DFT results

* BiAuPd2 [Fm-3m]: SCAN+rVV10 density of states within about 0.2 eV of the Fermi level 0.346 states/eV per atom, mean Fermi velocity 8.381 10⁵ m/s
* TaNb2W3 [P4/mmm], (110) surface, 4.5 Å film: LDA density of states within about 0.2 eV of the Fermi level 1.272 states/eV per atom
* CoMoVTi [F-43m], (1 1 0)-oriented surface, 10.5 Å film: PBEsol density of states within about 0.2 eV of the Fermi level 0.864 states/eV per atom
* MnFe2PtNi2 [P4mm], (110) surface, 5.6 Å film: HISS (remark: not the ground state; doubtful: the cells may be in different spin or electronic states, so their differences needn't come from the stated change) density of states within about 0.2 eV of the Fermi level 0.166 states/eV per atom, spin polarisation near the Fermi level 32.83 %, largest spin moment on one atom 4.429 μB